Calculated properties

Rh2O3(II)-type In2O3
functional: r²SCAN
ρ: 7.47 g/cm3
ΔE vs. competing phases: 39 meV atom⁻¹
cohesive energy per atom: 4.48 eV/atom
experiment: In2O3 (bixbyite, Ia-3): density = 7.12 g/cm³ (theoretical density from X-ray cell); In2O3 (cubic, Ia-3): cohesive energy = 2152 kJ/mol (atomization energy at 0 K)

K-Sc-Cu-Sn compound KScCu2Sn2 [R-3m, #166], (0001) facet, another termination
functional: r²SCAN
surface energy γ: 0.44 J/m^2

Cs2CaTe2 [P-3m1]
functional: DD-RSH-CAM with spin-orbit coupling
calculated band-gap energy: 2.97 eV

hexagonal K2GeF6 [P63mc, #186]
functional: an estimate of Eu²⁺'s light (r2SCAN+U ΔSCF and a learned potential's force constants)
est. emission FWHM (Eu²⁺, 300 K): 234 meV

(1 0 2)-oriented RuCaSiH surface [P4/nmm, #129]
functional: r2SCAN+rVV10
surface energy γ: 1.34 J/m^2

NaSnBr3 [R-3]
functional: a fit to the RPA's screening (on r2SCAN's bands)
screening wave vector: 1.12 Å⁻¹

lutetium magnesium selenide Lu2MgSe4 [R-3m, #166]
functional: r²SCAN
mean atomic volume: 25.7 Å³/atom

Cd/Se-codoped GaAs (23% AlAs, N_Cd = 10^18.65 cm⁻³, N_Se = 10^16.5 cm⁻³, T_growth = 400 °C, anion share = 0.42)
functional: HSE (33% exact exchange) defect energies in mass action
log₁₀(p/cm⁻³): 18.22
supersaturation expressed as a chemical potential difference: 0.510 eV